GaN (wurtzite), B content 8.33% of cation sites, (0001) epitaxial film, +2% biaxial strain, alloy modeled by one Ga44B4N48 SQS, polarization reversal of 48 formula units along the lowest path found without constraints | r²SCAN (remark: not checked against measurements) | switching barrier: 100.8 meV per formula unit
bond cleavage in Ta(NH3)I3* yielding Ta(NH2)I3* + H* on ε-TaN(10-11) terminated by N atoms | harmonic transition-state theory on RPBE//rev-vdW-DF2 (remark: further bonds break past the saddle) | log10 of the forward rate constant in s⁻¹ (200 °C): 6.9 | log10 of the forward rate constant in s⁻¹ (300 °C): 7.9 | log10 of the forward rate constant in s⁻¹ (400 °C): 8.6 | log10 of the backward rate constant in s⁻¹ (300 °C, per site at unit coverages): -1.8
uncovered Mo(110) surface, reaction F* + BF2* → BF3 (ligand's removal by a reducing agent's fragment; following BF3 → BF2* + F*; the grafted B is bonded to two Mo of the surface), slab model with a 1.12 nm² lateral cell | rev-vdW-DF2//r²SCAN+rVV10 (remark: not checked against measurements; a higher saddle may lie on the way) | overall barrier (largest rise from any state to a later one, desorption included): 0.64 eV
SiOCN glass (H atomic fraction 11%, model stoichiometry Si40O40N18C10H14), one H2 molecule, static geometry at the minimum-energy site of one simulation cell, centre 2.95 Å from the closest atom of the guest-free glass, closest contact H···H = 2.84 Å | r²SCAN+rVV10 (remark: the glass is a bond-switching model) | Bader charge of the molecule: 0.00 e | bond length in the molecule: 0.747 Å | largest displacement of an atom of the glass: 0.12 Å | strain energy of the glass: 0.00 eV
dihafnium sulfide in P63/mmc, r²SCAN geometry | LAK + Boltzmann transport with a constant mean free path (remark: not checked against measurements) | transverse orbital magnetoresistance Δρ/ρ (averaged over three axes, with field times mean free path at 100 T nm): 0.43 % | transverse orbital magnetoresistance Δρ/ρ (averaged over three axes, with field times mean free path at 1000 T nm): 22 % | longitudinal orbital magnetoresistance Δρ/ρ (averaged over three axes, with field times mean free path at 100 T nm): 0.092 % | longitudinal orbital magnetoresistance Δρ/ρ (averaged over three axes, with field times mean free path at 1000 T nm): 3.9 %
W(110) (clean surface), C atom (in C2H4O; bonded to O and C, and to 3 W of the surface) of reacted acetic acid (split into C2H4O (on W) and O (on W)), coverage 0.88 × 10¹⁴ cm⁻² | PBEsol ΔSCF on r²SCAN+rVV10 geometries (remark: its lab check passed, but had no case like this; other products may be lower) | core-level C 1s binding energy (from the Fermi level, calibrated to one measured line): 285.00 eV
titanium in P63/mmc, fully relaxed (10-10)[-12-10] shear deformation | r²SCAN (remark: in r2SCAN the structure is unstable, or nearly so, even before it's strained) | distance between the Ti-Ti neighbours that the load stretches most (at 11.4% shear strain): 3.139 Å | distance between the Ti-Ti neighbours that the load stretches most (at 12.2% shear strain): 3.163 Å | distance between the Ti-Ti neighbours that the load stretches most (at 14% shear strain): 3.210 Å
unpassivated, adsorbate-free Ge(001) surface, 2×1, reaction SiH2Cl2(g) → SiH2Cl* + Cl* (dissociative adsorption; the two halves go to facing atoms of two dimer rows) at whichever two nearby dimer atoms give the lowest path (bare Ge and bare Ge), slab model with a 2.56 nm² lateral cell | r²SCAN+rVV10 (remark: this method missed its lab check on barriers; no saddle was found; the barrier from the intact adsorbed state is unknown) | activation barrier (from the start of the path): 0.00 eV
Ru(0001) (clean surface), Cl atom (bonded to 3 Ru of the surface) of reacted SiHCl3 (split into Cl2Si (on Ru), H (on Ru) and Cl (on Ru)), coverage 0.99 × 10¹⁴ cm⁻² | r²SCAN on r²SCAN+rVV10 geometries (remark: other products may be lower) | Bader charge of Cl (ground state): -0.46 e | Bader charge of Cl (with the core hole, counting its charge): -0.02 e | adsorbate's gain of Bader electrons with the core hole (which overstates the charge transfer): 0.62
AlN(0001) with θ(NH2) = 0.75 and θ(NH3) = 0.25 per top-layer Al atom, reaction N-H* + MoO2Br2 → N-MoOBr2(OH)*, 1.00 nm² of surface per supercell | r²SCAN+rVV10 (remark: other bonds change too; the polar slab has an unscreened field) | Bader charge of the reacting H atom at the transition state: 0.58 e | Bader charge of the reacting Mo atom at the transition state: 2.39 e | Bader charge of the reacting O atom at the transition state: -1.10 e
gaseous Ge2⁺, quartet, cation of: digermanium | ωB97X-D3(BJ) | Ge-Ge distance: 2.362 Å
free-standing (111) slab of polar orthorhombic (Pca21) HfO2 with 4 cation layers, polarization along c, 1 F⁻ adsorbed on the positive surface and 1 O replaced by F on the negative surface per 45 Å² cell | HSE06 on r²SCAN+rVV10 geometries (remark: not checked against measurements) | surface energy (mean of both faces, relative to the crystal and free HF and H2O at 0 K): 0.78 J/m2 | energy relative to the bulk monoclinic (P21/c) phase and free HF and H2O at 0 K: 346.6 meV per cation | energy of the crystal that it was cut from relative to the bulk monoclinic (P21/c) phase: 72.4 meV per cation | energy change from the bare film (per pair of charges put on the faces, taking up HF and giving off H2O, negative if favorable): -3.010 eV | vacuum level at the polarization's positive face minus that at its negative face: 0.66 eV | change in ionisation energy from the bare film (from the bulk band edge, mean of both faces): 0.26 eV